crystal  symmetry  theory  result
Ba<sub>2</sub>RhIr  Amm2  r2SCAN  mean net atomic charge of Ba from Bader analysis 1.15 e; mean net atomic charge of Rh from Bader analysis -1.02 e; mean net atomic charge of Ir from Bader analysis -1.29 e
TaNbFe<sub>2</sub>Sb<sub>2</sub>  Pm  r2SCAN  mean net atomic charge of Ta from Bader analysis 1.15 e; mean net atomic charge of Nb from Bader analysis 1.08 e; mean net atomic charge of Fe from Bader analysis -0.74 e; mean net atomic charge of Sb from Bader analysis -0.38 e
Y2In5Ga  Pbam  r2SCAN  mean net atomic charge of Y from Bader analysis 1.47 e; mean net atomic charge of In from Bader analysis -0.46 e; mean net atomic charge of Ga from Bader analysis -0.65 e
K<sub>2</sub>AgIn<sub>3</sub>Se<sub>6</sub>  C2/c  r2SCAN+rVV10  mean net atomic charge of K from Bader analysis 0.83 e; mean net atomic charge of Ag from Bader analysis 0.29 e; mean net atomic charge of In from Bader analysis 1.14 e; mean net atomic charge of Se from Bader analysis -0.89 e
Pt<sub>2</sub>CuAl  P4/mmm  r2SCAN  mean net atomic charge of Pt from Bader analysis -1.21 e; mean net atomic charge of Cu from Bader analysis 0.28 e; mean net atomic charge of Al from Bader analysis 2.14 e
SrSeO4  Cmcm  r2SCAN  mean net atomic charge of Sr from Bader analysis 1.71 e; mean net atomic charge of Se from Bader analysis 2.98 e; mean net atomic charge of O from Bader analysis -1.17 e
CuAm<sub>2</sub>(SO<sub>4</sub>)<sub>2</sub>(TeO<sub>3</sub>)<sub>2</sub>  P-1  r2SCAN+U  mean net atomic charge of Cu from Bader analysis 1.27 e; mean net atomic charge of Am from Bader analysis 2.25 e; mean net atomic charge of Te from Bader analysis 2.42 e; mean net atomic charge of S from Bader analysis 4.07 e; mean net atomic charge of O from Bader analysis -1.34 e
CaAu<sub>2</sub>Si  Cmcm  r2SCAN  mean net atomic charge of Ca from Bader analysis 1.43 e; mean net atomic charge of Au from Bader analysis -0.88 e; mean net atomic charge of Si from Bader analysis 0.34 e
La<sub>4</sub>RuSe<sub>3</sub>  P2/c  r2SCAN+rVV10  mean net atomic charge of La from Bader analysis 1.52 e; mean net atomic charge of Ru from Bader analysis -1.92 e; mean net atomic charge of Se from Bader analysis -1.38 e
U<sub>3</sub>Fe<sub>2</sub>C<sub>5</sub>  I4/mmm  r2SCAN  mean net atomic charge of U from Bader analysis 1.84 e; mean net atomic charge of Fe from Bader analysis 0.50 e; mean net atomic charge of C from Bader analysis -1.30 e
ScGaGe  Cmcm  r2SCAN  mean net atomic charge of Sc from Bader analysis 1.46 e; mean net atomic charge of Ga from Bader analysis -0.36 e; mean net atomic charge of Ge from Bader analysis -1.10 e
Li<sub>4</sub>PtSiO<sub>6</sub>  C2  r2SCAN  mean net atomic charge of Li from Bader analysis 0.90 e; mean net atomic charge of Pt from Bader analysis 1.50 e; mean net atomic charge of Si from Bader analysis 3.29 e; mean net atomic charge of O from Bader analysis -1.40 e
monazite-type CaSeO4  P21/c  r2SCAN  mean net atomic charge of Ca from Bader analysis 1.69 e; mean net atomic charge of Se from Bader analysis 2.98 e; mean net atomic charge of O from Bader analysis -1.17 e
C<sub>16</sub>H<sub>12</sub>N<sub>2</sub>O<sub>2</sub>  P-1  r2SCAN+rVV10  mean net atomic charge of C from Bader analysis 0.25 e; mean net atomic charge of H from Bader analysis 0.10 e; mean net atomic charge of O from Bader analysis -1.25 e; mean net atomic charge of N from Bader analysis -1.32 e
HfIrPtCu  Pmmm  r2SCAN  mean net atomic charge of Hf from Bader analysis 1.88 e; mean net atomic charge of Ir from Bader analysis -0.97 e; mean net atomic charge of Pt from Bader analysis -1.01 e; mean net atomic charge of Cu from Bader analysis 0.10 e
C<sub>7</sub>H<sub>11</sub>N<sub>3</sub>O<sub>2</sub>S  P-1  r2SCAN+rVV10  mean net atomic charge of C from Bader analysis 0.48 e; mean net atomic charge of H from Bader analysis 0.17 e; mean net atomic charge of O from Bader analysis -1.21 e; mean net atomic charge of N from Bader analysis -0.98 e; mean net atomic charge of S from Bader analysis 0.13 e
CeMnNi<sub>4</sub>  F-43m  r2SCAN  mean net atomic charge of Ce from Bader analysis 1.23 e; mean net atomic charge of Mn from Bader analysis 0.54 e; mean net atomic charge of Ni from Bader analysis -0.44 e
C<sub>16</sub>H<sub>8</sub>F<sub>6</sub>O<sub>2</sub>  P2<sub>1</sub>/c  r2SCAN+rVV10  mean net atomic charge of C from Bader analysis 0.29 e; mean net atomic charge of H from Bader analysis 0.23 e; mean net atomic charge of O from Bader analysis -1.23 e; mean net atomic charge of F from Bader analysis -0.67 e
Rb<sub>3</sub>TlO<sub>3</sub>  C2/m  r2SCAN  mean net atomic charge of Rb from Bader analysis 0.82 e; mean net atomic charge of Tl from Bader analysis 1.25 e; mean net atomic charge of O from Bader analysis -1.24 e
columbite-type NiNb<sub>2</sub>O<sub>6</sub>  -  r2SCAN+U  mean net atomic charge of Ni from Bader analysis 1.42 e; mean net atomic charge of Nb from Bader analysis 2.85 e; mean net atomic charge of O from Bader analysis -1.19 e
Al<sub>5</sub>P<sub>3</sub>S<sub>3</sub>  Pmm2  r2SCAN  mean net atomic charge of Al from Bader analysis 2.25 e; mean net atomic charge of P from Bader analysis -2.19 e; mean net atomic charge of S from Bader analysis -1.56 e
Y<sub>6</sub>Mg<sub>5</sub>Sn  Cmmm  r2SCAN  mean net atomic charge of Y from Bader analysis 1.10 e; mean net atomic charge of Mg from Bader analysis -0.83 e; mean net atomic charge of Sn from Bader analysis -2.46 e
Cu3Mg(OH)6Cl2  P-3m1  r2SCAN+U+rVV10  mean net atomic charge of Cu from Bader analysis 1.22 e; mean net atomic charge of Mg from Bader analysis 1.78 e; mean net atomic charge of O from Bader analysis -1.26 e; mean net atomic charge of H from Bader analysis 0.60 e; mean net atomic charge of Cl from Bader analysis -0.74 e
CsNaHfBr<sub>6</sub>  P-31c  r2SCAN+rVV10  mean net atomic charge of Cs from Bader analysis 0.88 e; mean net atomic charge of Na from Bader analysis 0.87 e; mean net atomic charge of Hf from Bader analysis 2.35 e; mean net atomic charge of Br from Bader analysis -0.68 e
C<sub>14</sub>H<sub>10</sub>O<sub>5</sub>  P-1  r2SCAN+rVV10  mean net atomic charge of C from Bader analysis 0.30 e; mean net atomic charge of H from Bader analysis 0.19 e; mean net atomic charge of O from Bader analysis -1.20 e
Ag2 F6 Ru1  No. 136  r2SCAN  mean net atomic charge of Ag from Bader analysis 0.85 e; mean net atomic charge of Ru from Bader analysis 2.18 e; mean net atomic charge of F from Bader analysis -0.65 e
Pb<sub>3</sub>Se<sub>2</sub>I<sub>2</sub>  C2/m  r2SCAN+rVV10  mean net atomic charge of Pb from Bader analysis 0.97 e; mean net atomic charge of Se from Bader analysis -0.92 e; mean net atomic charge of I from Bader analysis -0.53 e
AuInGa<sub>3</sub>  P2<sub>1</sub>/m  r2SCAN  mean net atomic charge of Au from Bader analysis -1.02 e; mean net atomic charge of In from Bader analysis 0.22 e; mean net atomic charge of Ga from Bader analysis 0.27 e
F7 Th1 Tl3  No. 8  r2SCAN  mean net atomic charge of Tl from Bader analysis 0.88 e; mean net atomic charge of Th from Bader analysis 2.99 e; mean net atomic charge of F from Bader analysis -0.80 e
Sr<sub>3</sub>Ag<sub>4</sub>Ge<sub>2</sub>  C2/m  r2SCAN  mean net atomic charge of Sr from Bader analysis 1.42 e; mean net atomic charge of Ag from Bader analysis -0.62 e; mean net atomic charge of Ge from Bader analysis -0.89 e
KAcTe<sub>2</sub>O<sub>8</sub>  C2/m  r2SCAN  mean net atomic charge of K from Bader analysis 0.89 e; mean net atomic charge of Ac from Bader analysis 2.43 e; mean net atomic charge of Te from Bader analysis 3.34 e; mean net atomic charge of O from Bader analysis -1.25 e
MoCr22C6  Fm-3m  r2SCAN  mean net atomic charge of Mo from Bader analysis 0.03 e; mean net atomic charge of Cr from Bader analysis 0.46 e; mean net atomic charge of C from Bader analysis -1.71 e